First-principles data

Formula, Space group, Case, Functional, Result
zircon-type BTaO4, -, -, mBJ, calculated minimum direct energy gap 4.926 eV
ScPt2Zn3, P6/mmm, +1% (0001) biaxial strain, N12, cell volume per atom 16.2 A^3/atom